Within r²SCAN, ZnBeSi$_{2}$N$_{4}$ [I$\bar{4}$, No. 82] is found to have a bulk modulus of 224 GPa.